crystal; space group; system; theory; VBM depth below vacuum [eV]
Rb2H2Te; C2/c; (010) surface, 8.9 Å film; DFT-PBEsol; 3.64
(001)-oriented monazite-type strontium selenate surface; -; 3.5 Å thin film; DFT-HSE06; 8.32
(100)-oriented tetragonal yttrium oxychloride surface; P4/nmm; 7.7 Å thin film; DFT-PBEsol; 6.61
(11-20)-oriented trigonal ordered K0.5Na0.5CdSb surface; P-3m1; 9.6 Å thin film; OFR2; 3.78